First-principles data

With r2SCAN ΔSCF on r2SCAN+rVV10 geometries, we obtain for an In atom (in CH4InO; bonded to O and C, and to 2 O of the surface) of the adsorbed product of the step O-InMe2* + H2O → O-InMe(OH)* + CH4 (earlier: InMe3 binds at O-H and loses Me as CH4) on (101) surface of α-cristobalite SiO2 with a single-silanol density of 4.9 nm⁻² (coverage 0.61 × 10¹⁴ cm⁻²) (remark: its lab check passed, but had no case like this; its calibration, in a metal, may not carry over; the product may have lower forms) an In 3d5/2 core ionization energy (relative to the vacuum level of the surface with no adsorbate, calibrated using one experimental peak) of 451.09 eV. Calculations on the reaction SiF4* → SiF3* + F* on Ir(211) with RPBE//rev-vdW-DF2 (remark: not checked against measurements) yield a reaction energy with each species adsorbed separately of 0.01 eV. With r²SCAN, we obtain for Ca3Tl5 (Cmcm) (crystal structure from r2SCAN, cell edges b, a, c in order of increasing length) a ballistic conductance per unit area across the (001) plane of 0.289 ×10¹⁵ S/m², a ballistic conductance per unit area across the (100) plane of 0.283 ×10¹⁵ S/m², a ballistic conductance per unit area across the (010) plane of 0.255 ×10¹⁵ S/m², a ballistic conductance per unit area across the (110) plane of 0.285 ×10¹⁵ S/m², a ballistic conductance per unit area across the (101) plane of 0.284 ×10¹⁵ S/m² and a ballistic conductance per unit area across the (011) plane of 0.281 ×10¹⁵ S/m². Calculations on gaseous CuCl (name: copper monochloride) with binary-encounter-Bethe (BEB) theory on Hartree-Fock orbitals with an ωB97M-V threshold (remark: not checked against measurements; Hartree-Fock's electronic state may differ from DFT's) yield a σ_ion (total, electron impact, 100 eV) of 6.70 Å², a σ_ion (total, electron impact, 200 eV) of 5.76 Å², a σ_ion (total, electron impact, 500 eV) of 3.77 Å² and a σ_ion (total, electron impact, 1000 eV) of 2.43 Å². With scalar-relativistic MP2, we obtain for an isolated pair of neutral Fe and Te atoms (lowest electronic state found, head-on collision, by centre-of-mass energy) (remark: not checked against measurements) a turning-point distance for a collision energy of 1 eV of 1.863 Å, a turning-point distance for a collision energy of 3 eV of 1.772 Å, a turning-point distance for a collision energy of 10 eV of 1.597 Å, a turning-point distance for a collision energy of 30 eV of 1.366 Å, a turning-point distance for a collision energy of 300 eV of 0.862 Å and a turning-point distance for a collision energy of 1000 eV of 0.619 Å. Calculations on VSi2 (P6222) (Si excess of 0.2 at.%) with r2SCAN + transition-state theory with r2SCAN vibrations (remark: this method missed its lab check on diffusion in compounds; leaves out a mechanism that could be faster; a lower path may exist; uses lower magnetic states in which it wasn't relaxed) yield an activation energy for net-transport (non-tracer) diffusion of whole formula units along the c axis at 300 °C of 4.72 eV, a log10 of the mass-transport (not tracer) diffusion coefficient of whole formula units in cm²/s at 100 °C along the c axis of -65.4, a log10 of the mass-transport (not tracer) diffusion coefficient of whole formula units in cm²/s at 300 °C along the c axis of -43.3, a log10 of the mass-transport (not tracer) diffusion coefficient of whole formula units in cm²/s at 400 °C along the c axis of -37.2, a pre-exponential factor of the net-transport (non-tracer) diffusion coefficient of whole formula units along the c axis of 0.01 cm²/s and a pressure-derived activation volume Va of the formula-unit mass-transport diffusivity (non-tracer), along [001] of 0.56 atomic volumes. With rev-vdW-DF2, we obtain for RhCl(CO)2* + AlI3* → AlClI3* + Rh(CO)2* on RhAl(110) (Al/Rh termination) (remark: this method missed its lab check; close to its periodic image, so may depend on the cell's size; no saddle, as the path falls straight to the products) an Ea along the proposed path (from separately adsorbed reactants) of 2.20 eV. With HSE06 at r2SCAN's lattice, we obtain for a Mg substitutional on Si in 4H-SiC (P63mc) (4H polytype, charge -2, C3v symmetry, local vibrational mode: the 2nd highest of 4, mostly of atoms other than the defect's Mg, 2-fold degenerate, in a phonon gap) (remark: its lab check passed, but had no case like this) a harmonic frequency of 708 cm^-1. Calculations on Ni substituting for Si at the coincidence interface of Si-terminated NiSi2(111) with Ti-terminated TiN(111) (1 antisite/0.88 nm², 7:12 surface-cell match, twist angle 10.9°, strain in TiN of -2.8% and -2.8%) with PBEsol (remark: not checked against measurements; an idealized interface, with no sites tried inside the TiN) yield an impurity segregation energy at the most favourable site with respect to a substitutional lattice site in bulk NiSi2 (negative = exothermic) of 0.25 eV. With ωB97M-V//ωB97X-D3(BJ), we obtain for the vapor-phase conversion of IrCl3 and CH3 into IrCl2 and CH3Cl by an abstraction mechanism (remark: this method missed its lab check on transition metals' reaction enthalpies; strong spin-orbit coupling is left out) an enthalpy change from reactants to products at 298 K of -132.1 kJ/mol, a reaction free energy ΔG at 100 °C and 1 bar of -125.4 kJ/mol, a reaction free energy ΔG at 200 °C and 1 bar of -123.0 kJ/mol, a reaction free energy ΔG at 300 °C and 1 bar of -120.3 kJ/mol and a reaction free energy ΔG at 400 °C and 1 bar of -117.5 kJ/mol. With r²SCAN, we obtain for an O vacancy neighboring a Ga substitutional on Hf in HfZrO4 (Pc) (polar orthorhombic polymorph, (001) planes occupied alternately by hafnium and zirconium, defect of net charge -1 at the oxygen position 2.04 to 2.14 Å from 2 Hf and 2.17 Å from 1 Zr) (remark: such values missed their lab check) an initial-state O 1s core-level shift ΔEB with respect to the perfect crystal for the atom at 2.4 Å from the defect centre of -0.31 eV, an initial-state O 1s core-level shift ΔEB with respect to the perfect crystal for the atom at 2.5 Å from the defect centre of -0.10 eV, an O 1s EB(defective) − EB(pristine), initial state only, single atom, 3rd highest value of 3 kinds of site at 2.7 Å from the defect centre of -0.53 eV, an initial-state O 1s core-level binding energy shift relative to the pristine crystal for an atom 2.7 Å from the defect center (2nd highest value among 3 inequivalent site types at that distance) of -0.26 eV, an oxygen 1s initial-state core-level shift (CLS) in binding energy with respect to the pristine crystal, for the one atom with the highest value among 3 inequivalent types 2.7 Å from the center of the defect of 0.04 eV and an initial-state O 1s core-level shift ΔEB with respect to the perfect crystal for the atom at 2.9 Å from the defect centre of 0.05 eV. Calculations on gaseous AlCpCl2 with PBE0-D3(BJ) yield a shortest Al-C bond length (center to ligand) of 2.206 Å, a longest Al–C coordination distance at the Al center of 2.225 Å, an Al-Cl internuclear separation (center-ligand) of 2.119 Å, an IAO partial charge of the central Al atom of 1.11 e and a central-atom Al charge from Bader charge analysis of 2.42 e. Calculations on an isolated neutral Au–Tl atom pair (lowest electronic state obtained, classical binary collision, repulsive part of the potential only, energy in the centre-of-mass frame) with scalar-relativistic Hartree-Fock (remark: not checked against measurements) yield a σMT(E = 100 eV) of 6.27 Å², a σMT(E = 300 eV) of 4.14 Å², a σMT(E = 1000 eV) of 2.42 Å² and a σMT(E = 3000 eV) of 1.40 Å². Calculations on interstitial Sn in TiAlN2 (I41/amd) (an ordered alloy) with PBEsol on r2SCAN geometries (remark: not checked against measurements; a lower, disordered structure isn't counted; it pushes an atom of Al off its site) yield a Sn defect formation energy (reference: elemental bulk Sn) of 14.00 eV. Calculations on the gas-phase oxidative addition NbCp(CO)3 + SiH4 → NbH(SiH3)Cp(CO)3 with ωB97M-V//ωB97X-D3(BJ) yield an Eckart tunnelling factor κ at 100 °C for the highest TS of 1, an Eckart tunnelling factor κ at 200 °C for the highest TS of 1, an Eckart tunnelling factor κ at 300 °C for the highest TS of 1 and an Eckart tunnelling factor κ at 400 °C for the highest TS of 1. With rev-vdW-DF2, we obtain for AlH(CH3)2(ads) on (Al,Ni)-terminated NiAl(110) with preadsorbed Al (12.8 nm⁻²) (A = 0.94 nm²) (remark: this method missed its lab check on clean surfaces) an Ead (negative = bound) of -1.38 eV and an adsorption energy relative to that on the clean surface (positive = destabilized) of 0.40 eV. With PBEsol, we obtain for AlN:Ga (8.33 cat%), layered hexagonal structure with the layers fixed flat (unstressed, disorder represented by a single Al44Ga4N48 quasirandom cell) (remark: the same calculation in HSE06 missed its lab check) a theoretical energy gap (counting any defect levels) of 3.1 eV. With harmonic transition-state theory on r2SCAN+rVV10//rev-vdW-DF2, we obtain for the dissociation of adsorbed SiN(CH3)2 into adsorbed N(CH3)2 and Si on Mo(111) (remark: the same calculation in rev-vdW-DF2 missed its lab check on barriers) a log10 of the forward rate coefficient in s⁻¹ at 200 °C of 9.2, a log10 of the forward rate coefficient in s⁻¹ at 300 °C of 9.9, a log10 of the forward rate coefficient in s⁻¹ at 400 °C of 10.5 and a lg(k_rev/s⁻¹) at 300 °C, site-normalised, unit coverages of 4.7. Calculations on the recoil ejection of F from the surface of (111)-oriented Si slab terminated with one H per top atom and then given 7.8 F-for-H substitutions per nm² (momentum imparted along the outward normal to the topmost atom, F, held to the surface by 1 F-Si bond, 1.15 nm² surface cell at 0 K) with r2SCAN molecular dynamics (remark: this method missed its lab check on differences between elements' cohesive energies; from the kinematics of one elastic head-on hit from behind, so not a sputtering threshold) yield a lowest helium ion kinetic energy that can impart the threshold recoil of 11.6 eV, a lowest neon ion kinetic energy that can impart the threshold recoil of 6.68 eV, a lowest argon ion kinetic energy that can impart the threshold recoil of 7.63 eV, a lowest krypton ion kinetic energy that can impart the threshold recoil of 11.1 eV, a lowest xenon ion kinetic energy that can impart the threshold recoil of 15.1 eV and a threshold incident electron energy Eth for knock-on ejection of 54.8 keV. With PBEsol on r2SCAN+rVV10 geometries, we obtain for an unsupported ultrathin film of alpha-phase Ga2O3 (corundum, R-3c) consisting of 3 cation layers parallel to (11-20) (Miller indices referred to a 5.0 × 5.0 × 13.4 Å cell, clean surface) (remark: not checked against measurements) an energy of the crystal that it was cut from relative to the bulk β (C2/m) phase of 24.7 meV per cation. With r²SCAN, we obtain for an extra Sn atom in amorphous SiOₓ with x = 1.5 (0 charge state, average over supercells) (remark: the glass is a bond-switching model; an electronic state is unsure) a total magnetization at the diffusion saddle point of 0 μB, a closest-atom distance from Sn in the transition-state configuration for migration of 2.33 Å and an E_strain(TS) of the amorphous host, migration of 1.53 eV. Calculations on an acetylacetonate adlayer on the Co/Si-terminated CoSi2(110) slab (1.62 nm² cell, acac: acetylacetonate) with rev-vdW-DF2 yield a work function of the adsorbate-covered surface at 2.5 per nm² of 3.96 eV, a mean Bader charge per adsorbate at 2.5 per nm² of -2.18 e, a work function of the adsorbate-covered surface at 3.1 per nm² of 3.33 eV, a mean Bader charge per adsorbate at 3.1 per nm² of -1.68 e, a work function of the adsorbate-covered surface at 3.7 per nm² of 2.98 eV and a mean Bader charge per adsorbate at 3.7 per nm² of -1.72 e. With harmonic transition-state theory on rev-vdW-DF2, we obtain for the reaction Ni(tmeda)Cl2* → Ni(tmeda)Cl* + Cl* on Ni-terminated δ-Ni2Si(100) (axes b < a < c) (tmeda: tetramethylethylenediamine) (remark: this method missed its lab check on barriers) a log10 of the forward rate coefficient in s⁻¹ at 200 °C of 10.1, a log10 of the forward rate coefficient in s⁻¹ at 300 °C of 10.7, a log10 of the forward rate coefficient in s⁻¹ at 400 °C of 11.2, a lg(k_rev/s⁻¹) at 300 °C, site-normalised, unit coverages of -1.9 and a log10 of the reaction probability per incident gas molecule at 300 °C of 0.0. Calculations on the reaction HfCl4 → HfCl3* + Cl* on bare Ru(10-10) (0.92 nm² cell) with r2SCAN+rVV10 (remark: not checked against measurements; r2SCAN+rVV10's magnetism here may be an artefact) yield a reaction energy from the separated reactants to the adsorbed products of -4.16 eV. With ωB97M-V//ωB97X-D3(BJ), we obtain for the gas-phase dissociative ionization e⁻ + TiMeF2 → TiF2 + CH3⁺ + 2 e⁻ (remark: not checked against measurements) a thermodynamic energy threshold E_thr at 0 K of 12.50 eV. With transition-state theory on HSE06-D3(BJ)//r2SCAN+rVV10, we obtain for the reaction O-H* + Hf(NMe2)4 → O-Hf(NMe2)3* + HNMe2 (Hf(NMe2)4 = tetrakis(dimethylamido)hafnium) at a full inhibitor layer of acetylacetone (enol) (bound by Hacac + OH* → C5H7O2* + H2O; 3.6 per nm²) on amorphous Al2O3 with 7.2 OH/nm² (lateral cell area 1.11 nm², under 10 Pa of gas) (remark: not checked against measurements; from a constrained structure, not a true saddle; one patch of a glass that a learned potential made; the slab has a lower form; with estimated vibrations) a log10(net TOF / s⁻¹) at 150 °C, without competing reactions of -22.1, a log10(net TOF / s⁻¹) at 250 °C, without competing reactions of -18.9 and a log10(net TOF / s⁻¹) at 350 °C, without competing reactions of -16.7. With r2SCAN-D4//ωB97X-D3(BJ), we obtain for the gas-phase dissociative ionization e⁻ + CH2(SiMe3)2 → CH2SiMe3⁺ (rearranged) + SiMe3 + 2 e⁻ (parent molecule: bis(trimethylsilyl)methane) (remark: not checked against measurements) a thermodynamic energy threshold E_thr at 0 K of 10.17 eV. With r2SCAN + a Boltzmann size-effect model, we obtain for CaZn2Al2 (I4/mmm) ((111)-oriented single crystal, current in the (111) plane at 90° to [1-10], completely diffuse boundary scattering at the surfaces) (remark: not checked against measurements; its bulk resistivity comes from a calculation that missed its lab check) a square-wire resistivity at 295 K and 5 nm linewidth of 30.8 micro-ohm cm, a square-wire resistivity at 295 K and 10 nm linewidth of 20.5 micro-ohm cm and a square-wire resistivity at 295 K and 20 nm linewidth of 15.3 micro-ohm cm. Calculations on an O atom (of a hydroxyl; neighbours In at 2.18 Å (which has 5 O), In at 2.20 Å (6 O); H at 0.970 Å; 0.97 Å from the defect) at interstitial H (charge +1; as a hydroxyl; nearest metals In at 2.6 Å, In at 2.6 Å, Ga at 2.8 Å, Zn at 3.4 Å and In at 3.5 Å) in amorphous InGaZnO4 with a low mass density of 4.75 g cm⁻³ with r²SCAN (remark: not checked against measurements; a learned potential made the glass; without the cell's charged background, about 0.2 eV higher per unit of positive charge; with the core hole its sign may differ) yield an O 1s XPS binding energy shift (initial-state approximation) referenced to the mean of all O sites in the defect-free film of 0.80 eV and a ΔEB(O 1s, initial state) with respect to the same site in the defect-free cell of 0.97 eV. Calculations on a free-standing (001) film of 6 cation layers cut from tetragonal (P42/nmc) ZrO2 (indexed on a 3.6 × 3.6 × 5.2 Å cell, with 2 HCl taken up on each face per 26 Å² cell) with LDA on r2SCAN+rVV10 geometries (remark: not checked against measurements) yield a surface energy σ (mean of both faces, relative to the crystal and free HCl at 0 K) of -0.5 J m⁻², an E_rel w.r.t. monoclinic P21/c bulk and HCl(g) at 0 K of -76.5 meV per cation, a bulk energy of the parent phase with respect to monoclinic P21/c bulk of 54.7 meV per cation and a reaction energy per HCl taken up by the bare film (negative if exothermic) of -1.736 eV. Calculations on K single atom on pristine 1H-phase NbS2 monolayer, free-standing with r2SCAN+rVV10 on rev-vdW-DF2 geometries (remark: not checked against measurements; noisy, as this method makes the sheet falsely magnetic) yield a barrier to cross the sheet from its landing position of 8.14 eV. Calculations on an interstitial B atom in zinc blende SiGe (an ordered alloy, charge -1, Cs symmetry, local vibrational mode: the 4th highest of 5 found about its light atoms, in a phonon gap) with r²SCAN (remark: the defect has a further local mode, which wasn't calculated; may depend on the cell's size and k-points) yield a fraction of the mode's kinetic energy on a Si atom 2.03 Å from the defect's B atom (larger fraction of 2 such atoms) of 0.21, a mode KE fraction on one Si at 2.03 Å from defect B (lower of 2 values) of 0.20, a kinetic energy distribution (KED) fraction for the B atom in the defect of 0.12, a modal KE fraction (nearby Ge, higher value of 2) of 0.08, a modal KE fraction (nearby Ge, lower value of 2) of 0.08 and a mode KE fraction on one Si (2.06 Å from defect B) of 0.04.